Simulation summary

formula, symmetry, functional, remark, surface band gap (semilocal DFT) [eV]
ZnBeSe2, I-42d, a search for surface states (r2SCAN+rVV10), may differ on a face or cut of like energy, 2.96
PoO(TeO3), Ima2, a search for surface states (r2SCAN+rVV10), may differ on a face or cut of like energy, 2.84
Be4TeS3, Pmn21, a search for surface states (r2SCAN), may differ on a face or cut of like energy, 3.06
MgZnBe2Te4, P2/m, a search for surface states (r2SCAN), may differ on a face or cut of like energy, 1.07